DFT (PBEsol) predicts that Ti10O19 (C2/m) has a magnetic moment of 0.00 μB/atom.
DFT (r2SCAN) predicts that PdPtSe2 (Pmna) has a magnetic moment of 0.00 μB/atom.
DFT (r2SCAN) predicts that Zr6GeTa2O18 (C2/c) has a magnetic moment of 0.00 μB/atom.
r2SCAN+U gives gallium orthovanadate (GaVO4) (C2221) a magnetic moment of 0.00 μB/atom.
DFT (r2SCAN) gives Ge7SiO16 (Fmmm) a magnetic moment of 0.00 μB/atom.
DFT (r2SCAN) predicts that YCu2Al5 (Immm) has a magnetic moment of 0.00 μB/atom.
DFT (r2SCAN) gives D019 NbCo3 a magnetic moment of 0.00 μB/atom. Measurements on NbCo3 (C15, Fd-3m) find a saturation moment per atom of 0.128 μB.
hybrid DFT (HSE06) predicts that Al2AsS (P-3m1) has a magnetic moment of 0.00 μB/atom.
hybrid DFT (HSE06) gives La7YO12 (P3m1) a magnetic moment of 0.00 μB/atom.
hybrid DFT (HSE06) gives BaSr2BiBr3 (P4/mmm) a magnetic moment of 0.00 μB/atom.
HSE06+D3 gives KMo2O4F5 (P21/m) a magnetic moment of 0.00 μB/atom.
DFT (PBEsol) gives ZrWMo (Imma) a magnetic moment of 0.00 μB/atom.
r2SCAN+U gives Sr16BeCr7W8O48 (I4/m) a magnetic moment of 0.10 μB/atom.
DFT (r2SCAN) gives Sc3CoC4 (Immm) a magnetic moment of 0.00 μB/atom.
hybrid DFT (HSE06) gives Cu2Ga2SeS3 (C2) a magnetic moment of 0.00 μB/atom.
hybrid DFT (HSE06) predicts that Mg5Ta4O15 (P3c1) has a magnetic moment of 0.00 μB/atom.
DFT (r2SCAN) gives Cu3AgBe4 (P4/mmm) a magnetic moment of 0.00 μB/atom.
DFT (r2SCAN) gives Ir2W3O12 (Cmm2) a magnetic moment of 0.00 μB/atom.
DFT (r2SCAN) predicts that Na2Sr4(O2)5 (P-1) has a magnetic moment of 0.00 μB/atom.
r2SCAN+rVV10 gives KW4N5 (P4/mmm) a magnetic moment of 0.00 μB/atom.
DFT (r2SCAN) gives ThPd2Ge2 (I4/mmm) a magnetic moment of 0.00 μB/atom.
DFT (r2SCAN) predicts that Ni3Ir13 (Amm2) has a magnetic moment of 0.00 μB/atom.
DFT (r2SCAN) gives TlSc8Se3S9 (P-3m1) a magnetic moment of 0.00 μB/atom.
DFT (r2SCAN) predicts that Hf3TlB5 (P-6m2) has a magnetic moment of 0.00 μB/atom.